{"compound": "ordered Mg0.75Cd0.25Te", "space_group": "#215", "system": "sodium interstitial (Na_i), ordered phase of the alloy", "method": "DFT-HSE06", "distance from the Na atom to its nearest neighbour, Cd (charge +1) [Å]": 3.00}